Computed values

product state of O-H* + MoO₂Br₂ → O-MoO₂Br* + HBr on hydroxylated monoclinic ZrO₂(-111) (4.5 bridging OH nm⁻²), reaction MoO2Br* + H2 → MoHOBr(OH)*, 1.33 nm² of surface per supercell / r2SCAN+rVV10 / dTS(H–O) of the bond formed in the reaction 1.20 Å / dTS(Mo–H) of the bond formed in the reaction 1.90 Å / H-H distance at the transition state, for a bond that the reaction breaks 1.07 Å / lower bound on the magnitude of the imaginary vibrational frequency at the transition state 1462 cm⁻¹
bare tungsten(110), reaction CHO2* + H2 → HCOOH + H* at a full inhibitor layer of HCOOH (bound by HCOOH → CHO2* + ½ H2; 7.4 per nm²), 1.48 nm² of surface per supercell / r2SCAN+rVV10 / dTS(H–O) of the bond formed in the reaction 1.33 Å / H-H distance at the transition state, for a bond that the reaction breaks 0.95 Å / shorter of the two scissile oxygen–tungsten bond distances at the transition state 2.03 Å / oxygen–tungsten distance in the transition state for the longer of the two such bonds broken in the reaction 3.57 Å / lower bound on the magnitude of the imaginary vibrational frequency at the transition state 774 cm⁻¹ / ZPE contribution to the energy of the transition state measured from the separated reactants 0.07 eV
bare ruthenium(0001), reaction C5H9O2* + H2 → tBuCOOH + H* at a full inhibitor layer of pivalic acid (bound by tBuCOOH → C5H9O2* + ½ H2; 3.8 per nm²), 1.57 nm² of surface per supercell / r2SCAN+rVV10 / dTS(H–O) of the bond formed in the reaction 1.26 Å / H-H distance at the transition state, for a bond that the reaction breaks 1.09 Å / shorter of the two scissile oxygen–ruthenium bond distances at the transition state 2.12 Å / oxygen–ruthenium distance in the transition state for the longer of the two such bonds broken in the reaction 2.61 Å / lower bound on the magnitude of the imaginary vibrational frequency at the transition state 1078 cm⁻¹ / ZPE contribution to the energy of the transition state measured from the separated reactants 0.04 eV
amorphous WO3 with 4.1 OH per nm² (a model of tungsten's native oxide), carrying the product of MoO2(acac)2 → MoO2(acac)* + acac*, reaction MoO2(acac)* + H2 → MoHO2* + Hacac, 1.46 nm² of surface per supercell / r2SCAN+rVV10 (remark: one patch of a glass that a learned potential made; the precursor's own reaction is doubtful) / dTS(H–O) of the bond formed in the reaction 1.28 Å / dTS(Mo–H) of the bond formed in the reaction 1.88 Å / H-H distance at the transition state, for a bond that the reaction breaks 0.93 Å / shorter of the two scissile molybdenum–oxygen bond distances at the transition state 2.03 Å / molybdenum–oxygen distance in the transition state for the longer of the two such bonds broken in the reaction 3.47 Å / lower bound on the magnitude of the imaginary vibrational frequency at the transition state 612 cm⁻¹
bare copper(111), reaction C3H7O* + H2 → iPrOH + H* at a full inhibitor layer of isopropanol (bound by iPrOH → C3H7O* + ½ H2; 3.4 per nm²), 1.48 nm² of surface per supercell / r2SCAN+rVV10 / dTS(H–O) of the bond formed in the reaction 1.33 Å / H-H distance at the transition state, for a bond that the reaction breaks 0.95 Å / smallest of the 3 scissile oxygen–copper bond distances at the transition state 2.07 Å / longest of the 3 scissile O–Cu bond lengths in the TS geometry 2.89 Å / lower bound on the magnitude of the imaginary vibrational frequency at the transition state 849 cm⁻¹ / ZPE contribution to the energy of the transition state measured from the separated reactants 0.07 eV
Cu2O(100) with 5.6 bridging OH per nm² (a model of copper's native oxide), carrying the product of O-H* + Mo(MeCp)(CO)2(NO) → O-Mo(CO)2(NO)* + MeCpH, reaction Mo(CO)2(NO)* + H2 → MoH(CO)2(NO)* + H* (with that H on an atom that held the fragment), 1.43 nm² cell / r2SCAN+rVV10 / dTS(H–O) of the bond formed in the reaction 1.17 Å / dTS(Mo–H) of the bond formed in the reaction 1.90 Å / H-H distance at the transition state, for a bond that the reaction breaks 1.12 Å / lower bound on the magnitude of the imaginary vibrational frequency at the transition state 1135 cm⁻¹ / ZPE contribution to the energy of the transition state measured from the separated reactants 0.09 eV
bare TiN(100), reaction C8H18O3P* + H2 → OctPO3H2 + H* at a full inhibitor layer of octylphosphonic acid (bound by OctPO3H2 → PC8H18O3* + ½ H2; 5.0 per nm²), 1.78 nm² cell / r2SCAN+rVV10 (remark: the saddle may be that of another motion) / dTS(H–O) of the bond formed in the reaction 0.97 Å / H-H distance at the transition state, for a bond that the reaction breaks 3.45 Å / shorter of the two scissile oxygen–titanium bond distances at the transition state 2.06 Å / oxygen–titanium distance in the transition state for the longer of the two such bonds broken in the reaction 2.23 Å / lower bound on the magnitude of the imaginary vibrational frequency at the transition state 265 cm⁻¹ / ZPE contribution to the energy of the transition state measured from the separated reactants 0.16 eV
amorphous MoO₃ with 4.1 OH/nm² (model of the native oxide on Mo), reaction C2H5O* + H2 → EtOH + H* at a full inhibitor layer of ethanol (bound by EtOH + OH* → C2H5O* + H2O; 3.4 per nm²), 1.46 nm² of surface per supercell / r2SCAN+rVV10 (remark: one patch of a glass that a learned potential made) / dTS(H–O) of the bond formed in the reaction 1.12 Å / dTS(H–Mo) of the bond formed in the reaction 1.94 Å / H-H distance at the transition state, for a bond that the reaction breaks 1.11 Å / shorter of the two scissile oxygen–molybdenum bond distances at the transition state 2.17 Å / oxygen–molybdenum distance in the transition state for the longer of the two such bonds broken in the reaction 2.64 Å / lower bound on the magnitude of the imaginary vibrational frequency at the transition state 320 cm⁻¹